{"formula": "N_O near the a-Al2O3/a-InGa3Zn2O8 interface", "case": "at a depth of 1.1 Å in amorphous InGa3Zn2O8 from interface 1, with 2 Ga and 1 In nearest neighbors", "xc": "HISS", "remark": "one site in one model; includes a wider rearrangement of the stack; not converged with the cell's size; the same calculation in HSE06 missed its lab check", "E(+3/+2) − EV, with EV of amorphous InGa3Zn2O8 [eV]": 2.57, "E(+2/-1) − EV, with EV of amorphous InGa3Zn2O8 [eV]": 2.75}